Formula & Symmetry & Theory & Result \\
\hline
FrTl4Cl5 & Immm & r2SCAN+rVV10 & electron effective mass along b 0.45 m₀; electron effective mass along [100] 0.47 m₀; electron mass parallel to the c-axis 0.61 m₀ \\
Ba$_{4}$In$_{2}$Se$_{2}$S$_{5}$ & P4/mbm & r2SCAN+rVV10 & in-plane (ab) electron effective mass 0.50 m₀; electron mass parallel to the c-axis 0.32 m₀ \\
Sc$_{3}$NpS$_{6}$ & P2$_{1}$/m & DFT (r2SCAN) & electron effective mass along b 0.35 m₀; m$_{e}$* (5° from c*) 1.4 m₀; electron m* at 5° relative to the a axis 3.4 m₀ \\
YZn$_{3}$As$_{3}$ & Ama2 & DFT (r2SCAN) & electron effective mass along b 0.32 m₀; electron mass parallel to the c-axis 0.45 m₀; electron effective mass along [100] 3.0 m₀ \\
CsYHgSe3 & Cmcm & r2SCAN+rVV10 & electron mass parallel to the c-axis 0.24 m₀; electron effective mass along [100] 0.25 m₀; electron effective mass along b 0.49 m₀ \\
Ta$_{2}$Ni$_{3}$S$_{8}$ & Pbam & DFT (r2SCAN) & electron mass parallel to the c-axis 0.31 m₀; electron effective mass along [100] 3.1 m₀; electron effective mass along b 3.7 m₀ \\
C$_{6}$H$_{4}$Ag$_{2}$AsNO$_{6}$ & P2$_{1}$ & r2SCAN+rVV10 & electron effective mass along b 3.3 m₀; electron effective mass along [100] 11 m₀ \\
Al$_{2}$(HPO$_{3}$)$_{3}$·4H$_{2}$O & P2$_{1}$ & DFT (r2SCAN) & electron effective mass along b 0.96 m₀; electron m* at 8° relative to the a axis 1.2 m₀; m$_{e}$* (8° from c*) 8.2 m₀ \\
CsPrMo2O8 & Pccm & DFT (r2SCAN) & electron effective mass along [100] 1.6 m₀; electron mass parallel to the c-axis 2.0 m₀; electron effective mass along b 42 m₀ \\
ordered Sr$_{2}$FeW$_{0.2}$Mo$_{0.8}$O$_{6}$ & P-1 & r2SCAN+U & electron effective mass along [100] 0.58 m₀ \\
perovskite LuGaO$_{3}$ & - & DFT (r2SCAN) & electron effective mass along [100] 0.38 m₀; electron mass parallel to the c-axis 0.41 m₀; electron effective mass along b 0.44 m₀ \\
FeSc$_{2}$NpO$_{8}$ & Cmmm & r2SCAN+U & electron effective mass along b 34 m₀ \\
K$_{2}$ScHCl$_{6}$ & C2/m & r2SCAN+rVV10 & electron effective mass m$_{e}$* at 4° from c 3.8 m₀; electron effective mass along b 20 m₀; conduction-band effective mass 4° off the bc-plane normal 36 m₀ \\
(C12H14N2)Cl2 & P-1 & r2SCAN+rVV10 & electron effective mass along an axis tilted 22 degrees from [110] 1.3 m₀; electron effective mass along an axis tilted 15 degrees from [011] 2.8 m₀; electron m* at 20° relative to the a axis 4.6 m₀ \\
C$_{13}$H$_{9}$BF$_{2}$N$_{2}$O & Cc & r2SCAN+rVV10 & electron effective mass along b 2.0 m₀; electron mass parallel to the c-axis 4.6 m₀ \\
KTl$_{2}$VF$_{6}$ & P2$_{1}$/c & r2SCAN+U & electron effective mass along b 20 m₀ \\
K$_{3}$Ca(AsO$_{4}$)$_{2}$ & C2/m & DFT (r2SCAN) & electron effective mass along an axis tilted 5 degrees from [101] 1.9 m₀; electron effective mass along b 14 m₀; electron effective mass along an axis tilted 23 degrees from [10−1] 17 m₀ \\
Sr$_{2}$Ag$_{3}$RuO$_{6}$ & C2/m & DFT (r2SCAN) & electron m* at 2° relative to the a axis 2.0 m₀; electron effective mass along b 2.2 m₀; m$_{e}$* (2° from c*) 4.6 m₀ \\
C$_{16}$H$_{17}$NO$_{2}$S & P2$_{1}$ & r2SCAN+rVV10 & electron effective mass along b 2.4 m₀; electron m* at 4° relative to the a axis 12 m₀ \\
FeW(PO$_{4}$)$_{2}$ & P2$_{1}$/m & r2SCAN+U & electron effective mass along b 1.1 m₀; electron effective mass along [100] 13 m₀ \\
KBa4As3O & I4/mcm & r2SCAN+rVV10 & in-plane (ab) electron effective mass 0.67 m₀; electron mass parallel to the c-axis 6.9 m₀ \\
Ba(O2)5 & P4/mmm & r2SCAN+rVV10 & in-plane (ab) electron effective mass 4.1 m₀ \\
BiXeF9 & P-1 & r2SCAN+rVV10 & electron effective mass along an axis tilted 12 degrees from [01−1] 1.4 m₀; electron effective mass along an axis tilted 7 degrees from [011] 2.0 m₀; conduction-band effective mass 4° off the bc-plane normal 20 m₀ \\
Bi4TeS5 & C2/m & r2SCAN+rVV10 & electron mass parallel to the c-axis 0.099 m₀; electron effective mass along b 0.16 m₀; effective electron mass along a* 1.7 m₀ \\